- ordered Si0.375Ge0.625 (Cm): GFN1-xTB (tight binding) V/N 23 Å3/atom
- β-trisilicon tetranitride, Ir(Si), 1 in every 18 substituted: HSE06 calculated widest DOS gap near the Fermi level EF 1.743 eV, calculated ε(lowest unoccupied) − ε(highest occupied) 1.743 eV, cell spin magnetic moment 1 μ_B, largest atomic spin magnetic moment 0.402 μ_B; vs expt.: undoped Si3N4 (γ, spinel, Fd-3m): band gap = 5.05 eV
- HfTi2SnS8 (P2/m): GAM calculated ε(lowest unoccupied) − ε(highest occupied) 0.020 eV
- NaSrAs (F-43m), neutral Sr vacancy, 24-atom cell: r2SCAN average outward breathing displacement of the defect's nearest neighbours 0.111 Å, maximum atomic displacement in the host lattice 0.220 Å
- rubidium indium selenide (RbInSe2) (C2/m): HSE06 (remark: doubtful) mh* (harmonic average over directions) 0.542 mₑ
- Zr3NiCu2Al3 (P-62m): EAM (force field) elastic stiffness c44 51.39 GPa, Hill-averaged Poisson ratio 0.380, longitudinal wave velocity of the polycrystalline aggregate 5.159 km s⁻¹, transverse sound velocity vt of the polycrystalline aggregate 2.273 km s⁻¹, elastic-constant Debye temperature TD 300.3 K
- MgW4Ir5(110) slab (P4/mmm), 5.9 Å thick: HSE06 (remark: doubtful: it includes the strain energy of another functional's geometry) specific surface energy 3.4 J/m²
- KMg4Sb3 (P4/mmm), Cu(Mg), 1 in every 16 substituted: LDA (remark: doubtful) cell spin magnetic moment 0.152 μ_B, largest atomic spin magnetic moment 0.049 μ_B
- La3In4Ge (I4/mcm), Tl(In), 1 in every 16 substituted: MACE-MPA-0 (machine-learned potential) energy of substitution 0.2 eV
- Cr2NiB2 (P4/mbm), C(B), 1 in every 16 substituted: PBEsol energy of substitution 1.3 eV
- FeB-type titanium monosilicide(110) slab, 6.3 Å thick: r2SCAN E_vac − EF 4.0 eV
- ScCoZn (P31m), H(i)⁰, calculated in a cell of 27 atoms: HISS density of electronic states g(E) within roughly 0.4 eV on either side of the Fermi level 0.515 states/eV per atom
- Nb2CuAl3(10-10) slab (P6_3/mmc), 8.8 Å thick: PET-OMat-S (machine-learned potential) specific surface energy 1.9 J/m²
- NaBa3Ru2O9 (P-3m1), neutral C interstitial, 30-atom cell, from the pure elements: HSE06 (remark: doubtful: it includes the strain energy of another functional's geometry) formation energy -0.4 eV
- LiAuP2 (C2/m), Cd(Au), 1 in every 12 substituted: r2SCAN a-axis length 9.171 Å, b lattice parameter 3.253 Å, c-axis length 5.676 Å, average nearest-neighbor distance at the 2-coordinate dopant site 2.472 Å, relative change in volume per atom -0.387 %
- SrMoNiP2 (I-4m2), V(Ni)⁰, calculated in a cell of 25 atoms: HSEsol density of electronic states g(E) within roughly 0.4 eV on either side of the Fermi level 0.358 states/eV per atom
- K2Pd3Te4 (Fmmm), (001) surface, 20.2 Å film: HSE06 specific surface energy 0.1 J/m²
- CaMg4Rh (Pmma), V(Mg)⁰ (5-fold site), calculated in a cell of 24 atoms: r2SCAN maximum atomic displacement in the host lattice 0.141 Å
- VMn3Se6 (R3), Co(Mn) (site 2 of 3), 1 in every 9 substituted: PBEsol (remark: not the ground state; doubtful) a-axis length 6.125 Å, c-axis length 16.35 Å, average nearest-neighbor distance at the 6-coordinate dopant site 2.385 Å, relative change in volume per atom -0.878 %
- Ta2Nb4Si5 (C2/c), V(Nb)⁰ (16-fold site), pure-element reservoirs, 44-atom supercell: MACE-MPA-0 (machine-learned potential) formation energy 2.9 eV
- Nb2PtSi2 (C2/m), Au(Pt), 1 in every 6 substituted: GAM (remark: doubtful: it includes the strain energy of another functional's geometry) energy of substitution 2.0 eV
- Ta3TiC3Si (Cm), V(C)⁰ (next to 3 Ta and 2 Ti), pure-element reservoirs, 24-atom supercell: r2SCAN (remark: doubtful: this method may have relaxed the cell to another structure than the given one) formation energy 2.0 eV
- Hf5NbRh4(110) slab (P4/mmm), 4.7 Å thick: vdW-DF2 E_vac − EF 4.2 eV
- VWSn (I4/mmm), Ta(V), 1 in every 10 substituted: optB86b-vdW density of electronic states g(E) within roughly 0.4 eV on either side of the Fermi level 0.836 states/eV per atom